First-principles data

DFT-PBEsol predicts that Co on the Tl site (Co(Tl)) in sodium lanthanum thallium telluride NaLa₂TlTe₄ (#10) (1 out of 4) has a calculated highest occupied to lowest unoccupied eigenvalue gap of 0.195 eV. BEEF-vdW gives Cu on the Zn site (Cu(Zn)) (site 5 of 6) in Zn₆Cd₂S₅Te₃ (#156) (1 out of 18) a calculated highest occupied to lowest unoccupied eigenvalue gap of 0.000 eV. DFT-HSE06 predicts that neutral antisite P on the Al sublattice (P(Al)) (site 1 of 4) in Al₄CdP₄Se (#160) (supercell of 40 atoms) has a calculated highest occupied to lowest unoccupied eigenvalue gap of 0.000 eV. v2-sregTM gives Tl on the Cd site (Tl(Cd)) in chalcopyrite cadmium silicon arsenide (25% Tl doping) a calculated highest occupied to lowest unoccupied eigenvalue gap of 0.000 eV. DFT-HSE06 gives a neutral P monovacancy (V(P)) (site 1 of 6) in Nb₄AsP₃ (#6) (supercell of 32 atoms) a calculated highest occupied to lowest unoccupied eigenvalue gap of 0.000 eV. DFT (LDA) predicts that Au on the Pd site (Au(Pd)) in a sheet of PdGeS₃ (1 out of 4) has a calculated highest occupied to lowest unoccupied eigenvalue gap of 0.000 eV. B3LYP predicts that Ir on the Si site (Ir(Si)) (site 3 of 4) in 8H-silicon carbide (12.5% Ir doping) has a calculated highest occupied to lowest unoccupied eigenvalue gap of 0.000 eV. DD-r²SCANH predicts that a neutral F monovacancy (V(F)) in manganese hexafluorotitanate (#148) (supercell of 32 atoms) has a calculated highest occupied to lowest unoccupied eigenvalue gap of 2.568 eV, a total spin magnetic moment of the cell of 21 μ_B and a maximum local spin moment of 4.483 μ_B.